Task: estimate the PBEsol with a finer k-mesh on r²SCAN+rVV10 geometries result for a shorted capacitor of tetragonal (P4mm) PbZr0.5Ti0.5O3 (001) between Ir-ended IrAl(001) electrodes (16 cation planes thick, ending in (Zr,Ti)O2 below and PbO above, ordered alloy, CsCl-type IrAl strained to fit the film, abrupt single-domain model, at the top electrode) (remark: the same calculation in r2SCAN+rVV10 missed its lab check; the electrode is strained by up to 5.7%; sensitive to the k-mesh; carriers spilled into the film in r2SCAN+rVV10, so barriers and fields reflect a pinned band edge, not the interface; includes any change in the interface's bonding).
Answer: change in the electron barrier on polarization switching (pointing away from the electrode minus toward it) 0.15 eV

Q: What does spin-polarized r²SCAN+rVV10 on geometries relaxed without spin give for a shorted capacitor of (0001)-oriented wurtzite-type GaN with (001)-oriented, NbO2-terminated SrNbO3 electrodes (d = 8 cation planes, cubic perovskite SrNbO3 strained onto the film lattice, single-domain state) (remark: the same calculation in r2SCAN+rVV10 missed its lab check; an interface reacted; sensitive to the k-mesh; includes any change in the interface's bonding)?
A: The change in the electron barrier on polarization switching (pointing away from the electrode minus toward it) is -0.20 eV.

Q: What does r²SCAN+rVV10 give for (001)-oriented polar orthorhombic Hf0.5Zr0.5O2 (space group Pca2_1) between short-circuited tantalum-terminated TaN(111) electrodes (8 cation planes thick, ordered alloy, rock-salt TaN strained to fit the film, abrupt single-domain model, polarization counted from cubic fluorite, with 1/2 O added for each outermost cation at its top interface, at the bottom electrode) (remark: this method missed its lab check; an electrode reconstructed; includes any change in the interface's bonding)?
A: The change in the electron barrier on polarization switching (pointing away from the electrode minus toward it) is -0.78 eV and the effective screening length is -0.056 Å.

Q: What does RPBE on r²SCAN+rVV10 geometries give for a shorted capacitor of tetragonal (P4mm) BaTiO3 (001) between Ru(0001) electrodes (11 cation planes thick, ending in BaO, hcp Ru strained to fit the film, single domain) (remark: the same calculation in r2SCAN+rVV10 missed its lab check; an interface reacted; includes any change in the interface's bonding)?
A: The change in the electron barrier on polarization switching (pointing away from the electrode minus toward it) is -0.10 eV.

Task: estimate the PBEsol with a finer k-mesh on r²SCAN+rVV10 geometries result for a shorted capacitor of wurtzite Al0.67Sc0.33N (0001) between Pt(111) electrodes (8 cation planes thick, ordered alloy with zigzag chains of the rarer cation, fcc Pt strained to fit the film, abrupt single-domain model, with 1 N removed and 1 O added for each outermost cation at its top interface, at the bottom electrode) (remark: the same calculation in r2SCAN+rVV10 missed its lab check; a band edge is near the Fermi level in r2SCAN+rVV10, so carriers may spill into the film; includes any change in the interface's bonding).
Answer: change in the electron barrier on polarization switching (pointing away from the electrode minus toward it) -0.58 eV

Task: estimate the spin-polarized r²SCAN+rVV10 on geometries relaxed without spin result for the Cr(001)/P4mm-PbZr0.5Ti0.5O3(001)/Cr(001) junction in short circuit (16 cation planes thick, ending in (Zr,Ti)O2 below and PbO above, ordered alloy, bcc Cr strained to fit the film, abrupt single-domain model, at the bottom electrode) (remark: the same calculation in r2SCAN+rVV10 missed its lab check; sensitive to spin; carriers spilled into the film in r2SCAN+rVV10, so barriers and fields reflect a pinned band edge, not the interface; electrons in the film probably pin an interface's barrier; includes any change in the interface's bonding).
Answer: change in the electron barrier on polarization switching (pointing away from the electrode minus toward it) 0.72 eV

Q: What does PBEsol with a finer k-mesh on r²SCAN+rVV10 geometries give for a short-circuited NiAl(110)/wurtzite ZnO(0001)/NiAl(110) capacitor (8 cation layers thick, CsCl-type NiAl strained to match the film, abrupt interfaces, single domain) (remark: the same calculation in r2SCAN+rVV10 missed its lab check; carriers spilled into the film in r2SCAN+rVV10, so barriers and fields reflect a pinned band edge, not the interface; includes any change in the interface's bonding)?
A: The change in the electron barrier on polarization switching (pointing away from the electrode minus toward it) is -0.88 eV.

Q: What does TASK on r²SCAN+rVV10 geometries give for a wurtzite Al0.67Sc0.33N(0001) capacitor with short-circuited Mo(110) electrodes (8 cation planes thick, ordered alloy with zigzag chains of the rarer cation, bcc Mo strained to fit the film, abrupt single-domain model, with Ru in place of the metal of the electrode's first plane at its top interface, at the bottom electrode) (remark: the same calculation in r2SCAN+rVV10 missed its lab check; an electrode reconstructed; includes any change in the interface's bonding)?
A: The change in the electron barrier on polarization switching (pointing away from the electrode minus toward it) is -0.34 eV.

Task: estimate the r²SCAN+rVV10 result for a polar o-phase (Pca21) Hf0.5Zr0.5O2 (111) layer between two grounded Pt (111) contacts (6 cation planes thick, ordered alloy, fcc Pt strained to fit the film, abrupt single-domain model, polarization counted from cubic fluorite, with 1/2 H added for each outermost cation at its top interface, at the top electrode) (remark: this method missed its lab check; an electrode reconstructed; includes any change in the interface's bonding).
Answer: change in the electron barrier on polarization switching (pointing away from the electrode minus toward it) -0.08 eV and effective screening length -0.011 Å

Q: What does PBEsol on r²SCAN+rVV10 geometries give for a wurtzite Al0.86Sc0.14N(0001) capacitor with Mo-terminated MoN(0001) electrodes under short-circuit boundary conditions (8 cation layers thick, ordered alloy with zigzag minority-cation chains, NiAs-type MoN strained to match the film, abrupt interfaces, single domain) (remark: the same calculation in r2SCAN+rVV10 missed its lab check; includes any change in the interface's bonding)?
A: The change in the electron barrier on polarization switching (pointing away from the electrode minus toward it) is -0.56 eV.

Q: What does PBEsol on r²SCAN+rVV10 geometries give for (001)-oriented polar orthorhombic ZrO2 (space group Pca2_1) between short-circuited tantalum-terminated TaN(111) electrodes (8-cation-layer film, NaCl-type TaN coherently strained to it, single domain, atomically abrupt interfaces, cubic fluorite as the polarization reference) (remark: the same calculation in r2SCAN+rVV10 missed its lab check; an electrode reconstructed; includes any change in the interface's bonding)?
A: The change in the electron barrier on polarization switching (pointing away from the electrode minus toward it) is -0.69 eV.

Q: What does spin-polarized r²SCAN+rVV10 on geometries relaxed without spin give for a shorted capacitor of polar (Pca21) Hf0.5Zr0.5O2 (001) between Ti-ended TiN(111) electrodes (8 cation planes thick, ordered alloy, rock-salt TiN strained to fit the film, abrupt single-domain model, polarization counted from cubic fluorite, with 1/2 O removed for each outermost cation at its top interface, at the bottom electrode) (remark: the same calculation in r2SCAN+rVV10 missed its lab check; includes any change in the interface's bonding)?
A: The change in the electron barrier on polarization switching (pointing away from the electrode minus toward it) is 0.53 eV.

Q: What does RPBE on r²SCAN+rVV10 geometries give for a shorted capacitor of polar (Pca21) Hf0.5Zr0.5O2 (001) between Mo(110) electrodes (8 cation planes thick, ordered alloy, bcc Mo strained to fit the film, abrupt single-domain model, polarization counted from cubic fluorite, with 1/2 O removed and 1/2 F added for each outermost cation at its top interface, at the top electrode) (remark: the same calculation in r2SCAN+rVV10 missed its lab check; includes any change in the interface's bonding)?
A: The change in the electron barrier on polarization switching (pointing away from the electrode minus toward it) is -0.14 eV.

Task: estimate the PBEsol on r²SCAN+rVV10 geometries result for (001)-oriented polar orthorhombic Hf0.5Zr0.5O2 (space group Pca2_1) between short-circuited oxygen-terminated RuO2(100) electrodes (8 cation planes thick, ordered alloy, rutile RuO2 strained to fit the film, abrupt single-domain model, polarization counted from cubic fluorite, with 1/2 O removed and 1/2 N added for each outermost cation at its top interface, at the bottom electrode) (remark: the same calculation in r2SCAN+rVV10 missed its lab check; an electrode reconstructed; sensitive to spin; includes any change in the interface's bonding).
Answer: change in the electron barrier on polarization switching (pointing away from the electrode minus toward it) 1.70 eV

Task: estimate the RPBE on r²SCAN+rVV10 geometries result for a shorted capacitor of wurtzite ZnO (0001) between Ni(111) electrodes (8 cation planes thick, fcc Ni strained to fit the film, abrupt single-domain model) (remark: the same calculation in r2SCAN+rVV10 missed its lab check; a band edge is near the Fermi level in r2SCAN+rVV10, so carriers may spill into the film; includes any change in the interface's bonding).
Answer: change in the electron barrier on polarization switching (pointing away from the electrode minus toward it) -0.72 eV

Task: estimate the RPBE on r²SCAN+rVV10 geometries result for a shorted capacitor of wurtzite Al0.67Sc0.33N (0001) on Pt(111) and under Hf-ended HfN(111) (8 cation planes thick, ordered alloy with zigzag chains of the rarer cation, fcc Pt and rock-salt HfN strained to fit the film, abrupt single-domain model, at the bottom electrode) (remark: the same calculation in r2SCAN+rVV10 missed its lab check; a band edge may be pinned at the Fermi level; includes any change in the interface's bonding).
Answer: change in the electron barrier on polarization switching (pointing away from the electrode minus toward it) -0.58 eV

Task: estimate the PBEsol on r²SCAN+rVV10 geometries result for a polar o-phase (Pca21) Hf0.5Zr0.5O2 (111) layer between two grounded Ir (111) contacts (6 cation planes thick, ordered alloy, fcc Ir strained to fit the film, abrupt single-domain model, polarization counted from cubic fluorite, with 1/2 O added for each outermost cation at its top interface, at the top electrode) (remark: the same calculation in r2SCAN+rVV10 missed its lab check; includes any change in the interface's bonding).
Answer: change in the electron barrier on polarization switching (pointing away from the electrode minus toward it) 0.24 eV

Task: estimate the RPBE on r²SCAN+rVV10 geometries result for a shorted capacitor of wurtzite AlN (0001) between Pt(111) electrodes (8 cation planes thick, fcc Pt strained to fit the film, abrupt single-domain model, with 2/3 N added for each outermost cation at its top interface, at the top electrode) (remark: the same calculation in r2SCAN+rVV10 missed its lab check; an electrode reconstructed; includes any change in the interface's bonding).
Answer: change in the electron barrier on polarization switching (pointing away from the electrode minus toward it) 0.52 eV

Task: estimate the PBEsol with a finer k-mesh on r²SCAN+rVV10 geometries result for a shorted capacitor of wurtzite Al0.67Sc0.33N (0001) on Mo(110) and under W(110) (8 cation planes thick, ordered alloy with zigzag chains of the rarer cation, bcc Mo and bcc W strained to fit the film, abrupt single-domain model, at the bottom electrode) (remark: the same calculation in r2SCAN+rVV10 missed its lab check; includes any change in the interface's bonding).
Answer: change in the electron barrier on polarization switching (pointing away from the electrode minus toward it) -0.30 eV

Task: estimate the RPBE on r²SCAN+rVV10 geometries result for (001)-oriented polar orthorhombic Hf0.5Zr0.5O2 (space group Pca2_1) between short-circuited boron-terminated ZrB2(0001) electrodes (8-cation-layer film, cation-ordered, ZrB2 electrodes (AlB2 structure) strained to the film's lattice, monodomain, sharp interfaces, polarization referenced to the cubic fluorite phase) (remark: the same calculation in r2SCAN+rVV10 missed its lab check; includes any change in the interface's bonding).
Answer: change in the electron barrier on polarization switching (pointing away from the electrode minus toward it) -0.78 eV

Task: estimate the LDA on r²SCAN+rVV10 geometries result for a shorted capacitor of polar (Pca21) ZrO2 (001) between W(110) electrodes (8 cation planes thick, bcc W strained to fit the film, abrupt single-domain model, polarization counted from cubic fluorite) (remark: the same calculation in r2SCAN+rVV10 missed its lab check; includes any change in the interface's bonding).
Answer: change in the electron barrier on polarization switching (pointing away from the electrode minus toward it) -0.32 eV

Task: estimate the RPBE on r²SCAN+rVV10 geometries result for a shorted capacitor of polar (Pca21) Hf0.5Zr0.5O2 (001) between Al(110) electrodes (8 cation planes thick, ordered alloy, fcc Al strained to fit the film, abrupt single-domain model, polarization counted from cubic fluorite) (remark: the same calculation in r2SCAN+rVV10 missed its lab check; the electrode is strained by up to 6.9%; an electrode reconstructed; includes any change in the interface's bonding).
Answer: change in the electron barrier on polarization switching (pointing away from the electrode minus toward it) -0.41 eV

Task: estimate the PBEsol on r²SCAN+rVV10 geometries result for a shorted capacitor of wurtzite Al0.67Sc0.33N (0001) between Ti-ended TiN(111) electrodes (8 cation planes thick, ordered alloy with zigzag chains of the rarer cation, rock-salt TiN strained to fit the film, abrupt single-domain model, with Hf in place of all the outermost cations at its top interface, at the top electrode) (remark: the same calculation in r2SCAN+rVV10 missed its lab check; the electrode is strained by up to 5.6%; includes any change in the interface's bonding).
Answer: change in the electron barrier on polarization switching (pointing away from the electrode minus toward it) -0.13 eV

Task: estimate the PBEsol on r²SCAN+rVV10 geometries result for (001)-oriented polar orthorhombic ZrO2 (space group Pca2_1) between short-circuited boron-terminated TiB2(0001) electrodes (thickness 8 cation planes, AlB2-structured TiB2 strained in plane to the ferroelectric, atomically sharp interfaces, monodomain, polarization with respect to the cubic fluorite phase) (remark: the same calculation in r2SCAN+rVV10 missed its lab check; includes any change in the interface's bonding).
Answer: change in the electron barrier on polarization switching (pointing away from the electrode minus toward it) -0.63 eV